Calculations on YLuFe2In4 (space group Amm2) with MACE-MPA-0 (machine-learned potential) yield a modulus of rigidity (Hill average) of 30.00 GPa, a Hill-averaged Young's modulus of 78.88 GPa, a Poisson's ratio (Voigt–Reuss–Hill average) of 0.315, a longitudinal sound velocity v_l (polycrystalline) of 3.714 km/s, a polycrystalline transverse sound velocity of 1.932 km/s and an elastic Debye temperature θ_D of 231.3 K. With MACE-MPA-0 (machine-learned potential), we obtain for HAlTeO5 (space group C2/c) a modulus of rigidity (Hill average) of 43.34 GPa, a Hill-averaged Young's modulus of 106.3 GPa, a Poisson's ratio (Voigt–Reuss–Hill average) of 0.227, a longitudinal sound velocity v_l (polycrystalline) of 5.532 km/s, a polycrystalline transverse sound velocity of 3.289 km/s and an elastic Debye temperature θ_D of 470.9 K. With PET-OMat-S (machine-learned potential), we obtain for ScAl3N4 (space group R3m) a modulus of rigidity (Hill average) of 86.84 GPa, a Hill-averaged Young's modulus of 222.6 GPa, an elastic stiffness constant C11 of 321.8 GPa, an elastic stiffness constant C12 of 102.4 GPa, an elastic stiffness constant C13 of 75.52 GPa and an elastic stiffness constant C33 of 382.8 GPa. Calculations on CuSn2 (space group Fm-3m) with hybrid DFT (HSE06) yield a modulus of rigidity (Hill average) of 11.89 GPa, a Hill-averaged Young's modulus of 33.68 GPa, an elastic stiffness constant C11 of 104.5 GPa, an elastic stiffness constant C12 of 47.60 GPa, an elastic stiffness constant C44 of 6.02 GPa and a Poisson's ratio (Voigt–Reuss–Hill average) of 0.416. Calculations on half-Heusler TiNiPb with PET-OMat-S+D3(BJ) (machine-learned potential) yield a modulus of rigidity (Hill average) of 55.37 GPa, a Hill-averaged Young's modulus of 144.4 GPa, an elastic stiffness constant C11 of 207.1 GPa, an elastic stiffness constant C12 of 80.59 GPa, an elastic stiffness constant C44 of 50.66 GPa and a Poisson's ratio (Voigt–Reuss–Hill average) of 0.304. With SevenNet-0 (machine-learned potential), we obtain for Y4GeSe3 (space group P2/c) a modulus of rigidity (Hill average) of 23.05 GPa, a Hill-averaged Young's modulus of 62.66 GPa, a Poisson's ratio (Voigt–Reuss–Hill average) of 0.359, a longitudinal sound velocity v_l (polycrystalline) of 4.325 km/s, a polycrystalline transverse sound velocity of 2.027 km/s and an elastic Debye temperature θ_D of 233.5 K. Calculations on PdAuAl2 (space group Fm-3m) with PET-MAD-S 1.6 (machine-learned potential) yield a modulus of rigidity (Hill average) of 27.49 GPa, a Hill-averaged Young's modulus of 77.52 GPa, a highest Gamma-point phonon wavenumber of the calculated cell of 263.1 cm-1, an energy difference ΔE with respect to the P-3m1 phase of -73.08 meV per atom and a Poisson's ratio (Voigt–Reuss–Hill average) of 0.410. With PET-OMat-S (machine-learned potential), we obtain for MnCu5 (space group Amm2) (remark: not the ground state) a modulus of rigidity (Hill average) of 47.48 GPa, a Hill-averaged Young's modulus of 117.0 GPa, a Poisson's ratio (Voigt–Reuss–Hill average) of 0.232, a longitudinal sound velocity v_l (polycrystalline) of 4.001 km/s, a polycrystalline transverse sound velocity of 2.364 km/s and an elastic Debye temperature θ_D of 339.3 K. Calculations on Na3BrI2 (space group Cm) (P1 order) with PET-OMat-S (machine-learned potential) yield a modulus of rigidity (Hill average) of 2.10 GPa, a Hill-averaged Young's modulus of 5.95 GPa, a highest Gamma-point phonon wavenumber of the calculated cell of 166.1 cm-1, a relative energy vs. Imm2 ordering of 1.675 meV per atom, a Poisson's ratio (Voigt–Reuss–Hill average) of 0.414 and a longitudinal sound velocity v_l (polycrystalline) of 2.344 km/s. With PET-OMat-S (machine-learned potential), we obtain for V5W2 (space group I4/mmm) a modulus of rigidity (Hill average) of 30.63 GPa, a Hill-averaged Young's modulus of 87.47 GPa, an elastic stiffness constant C11 of 302.2 GPa, an elastic stiffness constant C12 of 149.2 GPa, an elastic stiffness constant C13 of 154.4 GPa and an elastic stiffness constant C33 of 294.1 GPa. With SevenNet-0 (machine-learned potential), we obtain for Ni4CuAl3 (space group Pmmm) a modulus of rigidity (Hill average) of 45.60 GPa, a Hill-averaged Young's modulus of 125.3 GPa, a Poisson's ratio (Voigt–Reuss–Hill average) of 0.374, a longitudinal sound velocity v_l (polycrystalline) of 5.839 km/s, a polycrystalline transverse sound velocity of 2.618 km/s and an elastic Debye temperature θ_D of 385.8 K. Calculations on Be2Si2P3Sb (space group C2) (on the lattice of Be2Si2P3As) with PET-OMAD-S (machine-learned potential) yield a modulus of rigidity (Hill average) of 58.83 GPa, a Hill-averaged Young's modulus of 149.0 GPa, a Poisson's ratio (Voigt–Reuss–Hill average) of 0.266, a longitudinal sound velocity v_l (polycrystalline) of 7.239 km/s, a polycrystalline transverse sound velocity of 4.086 km/s and an elastic Debye temperature θ_D of 526.1 K. Calculations on SrGeH6 (space group R-3m) with SOGGA yield a modulus of rigidity (Hill average) of 22.45 GPa, a Hill-averaged Young's modulus of 57.63 GPa, an elastic stiffness constant C11 of 85.31 GPa, an elastic stiffness constant C12 of 21.46 GPa and an elastic stiffness constant C13 of 9.66 GPa. With PET-OMat-S (machine-learned potential), we obtain for AuAgCo2In2 (space group P3m1) a modulus of rigidity (Hill average) of 25.95 GPa, a Hill-averaged Young's modulus of 71.72 GPa, an elastic stiffness constant C11 of 162.6 GPa, an elastic stiffness constant C12 of 82.50 GPa, an elastic stiffness constant C13 of 61.86 GPa and an elastic stiffness constant C33 of 173.4 GPa. With PET-MAD-S 1.6 (machine-learned potential), we obtain for BaSr3Pd (space group I4mm) a modulus of rigidity (Hill average) of 9.20 GPa, a Hill-averaged Young's modulus of 22.71 GPa, an elastic stiffness constant C11 of 30.21 GPa, an elastic stiffness constant C12 of 8.28 GPa, an elastic stiffness constant C13 of 6.99 GPa and an elastic stiffness constant C33 of 24.06 GPa. With r2SCAN+rVV10, we obtain for Sn3O4 (space group P2_1/c) a modulus of rigidity (Hill average) of 34.53 GPa, a Hill-averaged Young's modulus of 81.30 GPa and a Poisson's ratio (Voigt–Reuss–Hill average) of 0.177. With EAM (force field), we obtain for Ta8Ni3Pt (space group I4122) a modulus of rigidity (Hill average) of 52.06 GPa, a Hill-averaged Young's modulus of 141.5 GPa, a highest Gamma-point phonon wavenumber of the calculated cell of 284.2 cm-1, a relative energy vs. P422 ordering of 5.363 meV per atom, a Poisson's ratio (Voigt–Reuss–Hill average) of 0.359 and a longitudinal sound velocity v_l (polycrystalline) of 3.882 km/s. Calculations on Ir7RhNi2 (space group P3m1) with PET-OMat-S (machine-learned potential) yield a modulus of rigidity (Hill average) of 109.9 GPa, a Hill-averaged Young's modulus of 293.1 GPa, an elastic stiffness constant C11 of 498.6 GPa, an elastic stiffness constant C12 of 197.3 GPa, an elastic stiffness constant C13 of 195.7 GPa and an elastic stiffness constant C33 of 470.5 GPa. With rVV10, we obtain for WOF4 (space group C2/c) (on the lattice of ReOF4) a modulus of rigidity (Hill average) of 8.02 GPa, a Hill-averaged Young's modulus of 21.25 GPa and a Poisson's ratio (Voigt–Reuss–Hill average) of 0.325. With MACE-MPA-0 (machine-learned potential), we obtain for Rh5Co7 (space group P3m1) a modulus of rigidity (Hill average) of 107.7 GPa, a Hill-averaged Young's modulus of 278.4 GPa, an elastic stiffness constant C11 of 397.9 GPa, an elastic stiffness constant C12 of 158.5 GPa, an elastic stiffness constant C13 of 129.5 GPa and an elastic stiffness constant C33 of 385.8 GPa. With SevenNet-0 (machine-learned potential), we obtain for Zn8S6TeSe (space group Pm) a modulus of rigidity (Hill average) of 23.50 GPa, a Hill-averaged Young's modulus of 62.49 GPa, a Poisson's ratio (Voigt–Reuss–Hill average) of 0.330, a longitudinal sound velocity v_l (polycrystalline) of 4.579 km/s, a polycrystalline transverse sound velocity of 2.308 km/s and an elastic Debye temperature θ_D of 276.3 K. With MACE-MPA-0 (machine-learned potential), we obtain for Ta8Cr (space group I4/mmm) a modulus of rigidity (Hill average) of 53.45 GPa, a Hill-averaged Young's modulus of 147.8 GPa, an elastic stiffness constant C11 of 289.1 GPa, an elastic stiffness constant C12 of 167.8 GPa, an elastic stiffness constant C13 of 172.2 GPa and an elastic stiffness constant C33 of 284.6 GPa. Calculations on Ta2MoSiC4 (space group P3m1) with MACE-MPA-0 (machine-learned potential) yield a modulus of rigidity (Hill average) of 50.95 GPa, a Hill-averaged Young's modulus of 139.5 GPa, an elastic stiffness constant C11 of 255.0 GPa, an elastic stiffness constant C12 of 130.8 GPa, an elastic stiffness constant C13 of 142.9 GPa and an elastic stiffness constant C33 of 250.6 GPa. Calculations on Sc2Pd4ZnIn (space group C2) with PET-OMAD-S (machine-learned potential) yield a modulus of rigidity (Hill average) of 30.03 GPa, a Hill-averaged Young's modulus of 83.53 GPa, a highest Gamma-point phonon wavenumber of the calculated cell of 236.8 cm-1, a relative energy vs. R-3m ordering of -0.148 meV per atom, a Poisson's ratio (Voigt–Reuss–Hill average) of 0.391 and a longitudinal sound velocity v_l (polycrystalline) of 4.339 km/s. Calculations on Ga7P2AsSb4 (space group R3m) with PET-OMAD-S (machine-learned potential) yield a modulus of rigidity (Hill average) of 30.33 GPa, a Hill-averaged Young's modulus of 77.20 GPa, an elastic stiffness constant C11 of 101.2 GPa, an elastic stiffness constant C12 of 35.68 GPa, an elastic stiffness constant C13 of 30.61 GPa and an elastic stiffness constant C33 of 113.3 GPa. Calculations on Ga3AlPSb3 (space group R3m) with PET-OMAD-S (machine-learned potential) yield a modulus of rigidity (Hill average) of 28.03 GPa, a Hill-averaged Young's modulus of 71.57 GPa, an elastic stiffness constant C11 of 94.22 GPa, an elastic stiffness constant C12 of 34.14 GPa, an elastic stiffness constant C13 of 29.34 GPa and an elastic stiffness constant C33 of 107.0 GPa. With PET-OMat-S (machine-learned potential), we obtain for FeNiSn (space group F-43m) a modulus of rigidity (Hill average) of 32.08 GPa, a Hill-averaged Young's modulus of 87.76 GPa, an elastic stiffness constant C11 of 154.6 GPa, an elastic stiffness constant C12 of 88.72 GPa, an elastic stiffness constant C44 of 31.52 GPa and a Poisson's ratio (Voigt–Reuss–Hill average) of 0.368. With rev-vdW-DF2, we obtain for CoAsO4 (space group Pnc2) a modulus of rigidity (Hill average) of 141.9 GPa, a Hill-averaged Young's modulus of 351.0 GPa, a Poisson's ratio (Voigt–Reuss–Hill average) of 0.237, a longitudinal sound velocity v_l (polycrystalline) of 8.236 km/s and a polycrystalline transverse sound velocity of 4.835 km/s. Calculations on Pt3Al4 (space group R-3m) with SevenNet-l3i5 (machine-learned potential) yield a modulus of rigidity (Hill average) of 26.10 GPa, a Hill-averaged Young's modulus of 73.98 GPa, an elastic stiffness constant C11 of 199.1 GPa, an elastic stiffness constant C12 of 138.8 GPa, an elastic stiffness constant C13 of 114.9 GPa and an elastic stiffness constant C33 of 202.6 GPa. With rigid-ion Morse (force field), we obtain for SiGeO4 (space group Cmmm) a modulus of rigidity (Hill average) of 150.4 GPa, a Hill-averaged Young's modulus of 385.6 GPa, a Poisson's ratio (Voigt–Reuss–Hill average) of 0.282, a longitudinal sound velocity v_l (polycrystalline) of 9.816 km/s, a polycrystalline transverse sound velocity of 5.409 km/s and an elastic Debye temperature θ_D of 867.1 K. With DFT (LDA), we obtain for Ni2Ir4GaAl (space group P4/mmm) (remark: doubtful) a modulus of rigidity (Hill average) of 87.10 GPa, a Hill-averaged Young's modulus of 237.4 GPa, an elastic stiffness constant C11 of 477.2 GPa, an elastic stiffness constant C12 of 116.3 GPa, an elastic stiffness constant C13 of 270.9 GPa and an elastic stiffness constant C33 of 324.0 GPa. Calculations on BaZrN2 (space group R-3m) with hybrid DFT (HSE06) yield a modulus of rigidity (Hill average) of 97.45 GPa, a Hill-averaged Young's modulus of 240.9 GPa, an elastic stiffness constant C11 of 284.9 GPa, an elastic stiffness constant C12 of 83.43 GPa, an elastic stiffness constant C13 of 66.76 GPa and an elastic stiffness constant C33 of 372.3 GPa.